First-principles data

Q: What does GAM give for the neutral point defect Hᵢ in Y₃Ir₂In₄ in P-6 (27-atom cell)?
A: The DOS near EF (about ±0.4 eV) is 0.580 states/eV per atom.

Task: estimate the DFT (PBEsol) result for CaNb2O6 in C2/m.
Answer: Debye temperature from elastic wave velocities 469.2 K

Task: estimate the r2SCAN+SOC result for the MgZr₃Pt₂PdIn₂ (010) surface in Amm2 (19.6 Å film).
Answer: WF 4.1 eV

Q: What does N12-SX give for the (100) surface of Cs2PbF2Cl2 in I4/mmm (9.7 Å film)?
A: The calculated band gap Eg is 4.8 eV.

Task: estimate the DFT (PBEsol) result for the (100) facet of NiBi (nickel bismuthide) in Cmcm (5.5 Å film).
Answer: WF 4.2 eV

Q: What does HSE12s give for wolframite-type indium niobate?
A: The calculated largest eigenvalue gap in the neighborhood of the Fermi level is 5.152 eV and the calculated energy gap between occupied and unoccupied states is 5.152 eV.

Task: estimate the r2SCAN+rVV10 result for the point defect Mn_V in HfTi₃VN₅ in R3m (1 in 4) (remark: doubtful: the cells may be in different spin or electronic states, so their differences needn't come from the stated change).
Answer: DOS near EF (about ±0.4 eV) 0.423 states/eV per atom and net spin magnetisation per cell 8.95 Bohr magnetons

Task: estimate the DFT-LDA result for the BaPdNiGa (11-20) surface in R3m (4.3 Å film) (remark: doubtful).
Answer: DOS near EF (about ±0.2 eV) 0.806 states/eV per atom

Q: What does AM05 give for the point defect Bi_Te (site 1 of 6) in HgZn₂Te₃ in Cm (1 in 18) (remark: doubtful: it includes the strain energy of another functional's geometry)?
A: The substitution energy is 1.4 eV.

Q: What does WC give for Pt₄NiAu in P4/mmm?
A: The DOS near EF (about ±0.2 eV) is 1.263 states/eV per atom and the maximum atom-resolved spin moment is 0.802 Bohr magnetons.

Q: What does r2SCAN+D3(BJ) give for α-zirconium nitride chloride (remark: doubtful)?
A: The mh* (harmonic average over directions) is 0.716 m0.

Task: estimate the PET-OMAD-S (machine-learned potential) result for InGaAl₄As₆ in Cm.
Answer: atomic volume 24 A^3/atom

Task: estimate the HSE06 hybrid DFT result for a (001) film of Sc2N (about 7 Å thick, with Ga for the outermost Sc).
Answer: DOS near EF (about ±0.2 eV) 0.151 states/eV per atom

Task: estimate the HSE06 hybrid DFT result for the Mg₆InGa₅ (010) surface in C2/m (19.3 Å film).
Answer: DOS near EF (about ±0.2 eV) 0.356 states/eV per atom

Task: estimate the DFT (PBEsol) result for the (111) surface of Ti6Ga2O in Fm-3m (4.6 Å film).
Answer: surface energy σ 2.3 J m⁻²

Task: estimate the r2SCAN meta-GGA result for Cl substituting for O (site 1 of 9) in La4LuScO9 in Cm (1 in 18) (remark: doubtful: two programs disagree under PBEsol).
Answer: substitution energy 2.4 eV

Task: estimate the DFT (PBEsol) result for CsMgTlTe₂ in C2/m.
Answer: atomic volume 39 A^3/atom

Q: What does r2SCAN meta-GGA give for the (110) surface of MgAg2Cu in Fm-3m (6.7 Å film) (remark: doubtful)?
A: The DOS near EF (about ±0.2 eV) is 0.386 states/eV per atom.

Task: estimate the HSE06 hybrid DFT result for Ba₂GaAl₄Si₃ in P-4m2.
Answer: DOS near EF (about ±0.4 eV) 0.299 states/eV per atom

Q: What does DFT-LDA give for the Cu₆Zn (10-11) surface in R-3 (8.5 Å film)?
A: The DOS near EF (about ±0.2 eV) is 0.338 states/eV per atom.

Task: estimate the SG4 result for the Pb₃SeTe₂ (010) surface in Pmmn (6.4 Å film).
Answer: CBM depth below vacuum 3.2 eV

Q: What does DFT (PBEsol) give for Y3NiLiCuAl3 in P-62c?
A: The atomic volume is 19 A^3/atom.

Q: What does BEEF-vdW give for Ra substituting for Ba in Ba2Nb5O9 in P4/mmm (1 in 4)?
A: The substitution energy is 0.5 eV.

Q: What does DFT-LDA give for the (111) surface of Sr2RuH6 in Fm-3m (13.0 Å film)?
A: The CBM depth below vacuum is 1.2 eV.